First-principles data

crystal, symmetry, case, theory, remark, result
Ga2MnS2O2, "C2, #5", -, mBJ, not the ground state, max. atomic spin moment m_s 4.430 μB
ZnMnO3, R-3, -, DFT (LDA), -, max. atomic spin moment m_s 2.912 μB
CrZnF6, "R-3, #148", -, DFT (r2SCAN), -, max. atomic spin moment m_s 1.732 μB
VFeF6, R-3, -, hybrid DFT (HSE06), -, max. atomic spin moment m_s 4.279 μB
lanthanum cobaltite (LaCoO3), "Imma, #74", in the LaAlO3 lattice, HISS, -, max. atomic spin moment m_s 0.031 μB
MnVCs2F6, "Fm-3m, #225", in the Rb2VMnF6 lattice, HLE16, -, max. atomic spin moment m_s 4.733 μB
PtNiF6, "R-3, #148", "biaxial ε_∥ = -0.75%, (10-10) plane", B1WC, -, max. atomic spin moment m_s 1.756 μB
AuFeF6, "R-3, #148", in the RuAuF6 lattice, hybrid DFT (HSE06), doubtful, max. atomic spin moment m_s 4.221 μB
TbLa2K3S6, "C2/m, #12", -, SCAN+rVV10, -, max. atomic spin moment m_s 5.854 μB
PbMnF6, R-3, on the lattice of PbReF6, DFT-PBEsol, doubtful, max. atomic spin moment m_s 2.507 μB
BaCo2F6, P-31m, +1.6% uniaxial strain along [11-20], PBEsol+U, -, max. atomic spin moment m_s 2.774 μB
A-type gadolinia, -, "biaxial ε_∥ = -2.4%, (10-10) plane", PBEsol+SOC, -, max. atomic spin moment m_s 6.735 μB; largest orbital moment magnitude on any atom 0.016 μB
MoO2, Fm-3m, -, DFT (LDA), -, max. atomic spin moment m_s 1.460 μB
CoW3, "Pm-3n, #223", in the V3Co lattice, DFT (r2SCAN), doubtful: two programs disagree under PBEsol, max. atomic spin moment m_s 1.026 μB
CaTiF5, C2/c, -, hybrid DFT (HSE06), -, max. atomic spin moment m_s 0.763 μB
Mn3ZnS2Te2, Pm, +1.2% shear strain between [001] and [010], r2SCAN+rVV10, -, max. atomic spin moment m_s 4.429 μB